When a Ga atom (bonded to 5 O; 3.57 Å from the defect) at two interstitial H from a split H2 (charge 0; as one H on metal and a hydroxyl; the metals nearest to either H are Ga at 1.6 Å, Ga at 2.4 Å, Ga at 2.5 Å, Zn at 2.8 Å and Ga at 3.0 Å) in amorphous GaZnO_x (Ga/Zn = 5/1) is calculated with r2SCAN meta-GGA (remark: such values missed their lab check; a learned potential made the glass; the sign means little, as η is near 1), the C_Q(⁷¹Ga) is 13.9 MHz and the EFG tensor asymmetry is 0.92.